At the r²SCAN ΔSCF level, an O atom (of a hydroxyl; neighbours Zn at 1.99 Å (which has 4 O), Zn at 2.03 Å (4 O), Zn at 2.10 Å (4 O); H at 1.007 Å; 1.01 Å from the defect) at interstitial H (charge -1; as a hydroxyl; nearest metals Zn at 2.4 Å, Zn at 2.4 Å, Zn at 2.5 Å, Zn at 2.6 Å and Ga at 2.7 Å) in non-crystalline Ga-Zn oxide of metal composition Ga:Zn = 1:1 (remark: a learned potential made the glass; metals trap two of the electrons; includes a lasting rearrangement of the glass; without the cell's charged background, about 0.2 eV higher per unit of positive charge) shows a ΔBE(O 1s) relative to the O mean in the defect-free film of 0.86 eV.

According to DFT-r2SCAN, N on O's site near the interface of amorphous HfO2 on amorphous In3GaZn2O8 (0.5 Å into the amorphous HfO2 from interface 1, at a site bonded to 2 Hf + 1 In + 1 Zn, Fermi level at the VBM of amorphous In3GaZn2O8, against N2 molecules and O2 molecules) (remark: one site in one model; includes a wider rearrangement of the stack; not checked against measurements) has a defect formation energy E_f for q = +1 of 4.46 eV.